DFT results

DFT-r2SCAN run on Ca3Ni2Ga9 in Immm, (130) surface, no spin finished: surface energy γ = 1.0 J m⁻²
DFT-r2SCAN run on SrNi4Sn2 in I4/mcm, (100) surface, no spin finished: surface energy γ = 1.1 J m⁻²
DFT-PBEsol run on trigonal Al7Mg2 in P-31m, (0001) surface plane finished: surface energy γ = 0.8 J m⁻²
DFT-r2SCAN run on monoclinic ordered Tl3Te1.5S0.5 in C2/m, (100) surface plane finished: surface energy γ = 0.1 J m⁻²